{"formula": "Cs3SbS4", "sg": "Pnma", "xc": "r2SCAN+rVV10", "C11 [GPa]": 28.7, "C12 [GPa]": 14.0, "C13 [GPa]": 10.5, "C22 [GPa]": 25.4, "C23 [GPa]": 12.0, "C33 [GPa]": 28.5}